Calculated properties

Crystal & Space group & System & Theory & Remark & Result \\
\hline
C$_{10}$H$_{18}$Br$_{2}$N$_{4}$S$_{2}$Sn & P$\bar{1}$ & - & SCAN0 & - & calculated band-gap energy 5.47 eV \\
Pt$_{3}$PdNi$_{4}$ & P4mm & - & HSE & doubtful: it includes the strain energy of another functional's geometry & heat of formation -0.23 eV per atom \\
TiWRu$_{3}$Co$_{2}$Ni & I2$_{1}$2$_{1}$2$_{1}$ & at 8 GPa & r²SCAN & - & largest Ru–ligand distance in the first coordination shell 2.662 Å; volume change -2.690 % \\
NbC$_{2}$ & P6/mmm & in the unit cell of NbB$_{2}$ & HSE & - & density of states within about 0.2 eV of the Fermi energy 0.429 states/eV per atom; ⟨v$_{F}$⟩ 8.895 10⁵ m/s \\